DFT results

PBE0-D3(BJ) on r2SCAN+rVV10 geometries gives the reaction Si-C + H2S → Si-SH + H-C of one molecule with one Si-C bond in Si32C16O48H32 model of organosilicate glass (SiCOH) in which one bridge in four is CH2 (for one representative 1.85 Å Si–C bond, attacked Si coordinated by 2 O and 2 C, leaving C by 2 H and 2 Si, at 110°, 110° and 111° to the breaking bond) (remark: the same calculation in r2SCAN+rVV10 missed its lab check on reaction energies; the glass is a bond-switching model) an E(product) − E(empty glass) − E(free molecule) of 0.27 eV.
RPBE//rev-vdW-DF2 gives the reaction Zr(CH3NCH2)(N(CH3)2)2(Cp)* → Zr(N(CH3)2)2(Cp)* + CH3NCH2* on Al-terminated D023-ZrAl3(110) (remark: this method puts whole depositions too far uphill) a surface reaction energy ΔE, each adsorbate in its own cell of -0.54 eV.
ωB97M-V//r2SCAN+rVV10 gives the ligand transfer F* + BI3 → I* + BFI2, which hands I to a top Zn atom (originally bonded to 4 F and 1 O) on fluorinated wurtzite ZnO(10-10) with 11.9 F/nm² (1.34 nm² surface cell) (remark: not checked against measurements; the product has a lower form; the surface is metastable, as it has a lower form) an E_rxn, isolated reactants to isolated products of -0.84 eV and a product desorption energy of 0.79 eV.
r2SCAN+rVV10//rev-vdW-DF2 predicts that the elementary step CO2* → CO* + O* at the Hf/N-terminated (100) surface of HfN (remark: not checked against measurements) has a surface reaction energy ΔE, each adsorbate in its own cell of 0.17 eV.